LAK on r²SCAN geometries run on InGaZnO4 (amorphous, low density, 5.24 g/cm³), O atom (bonded to 1 In and 2 Ga; 3.56 Å from the defect) at an O vacancy holding one H (charge -1; as H on metal; the missing O was bonded to 2 Ga and 1 Zn; nearest metals Ga at 1.8 Å, Zn at 2.0 Å, Ga at 2.8 Å, Zn at 3.1 Å and Zn at 3.6 Å) (remark: such values missed their lab check; a learned potential made the glass; it may ionize in a larger cell; metals trap two of the electrons, and in HSE06 such forms are almost never as stable as charge +1) finished: ¹⁷O quadrupolar coupling constant C_Q = 5.32 MHz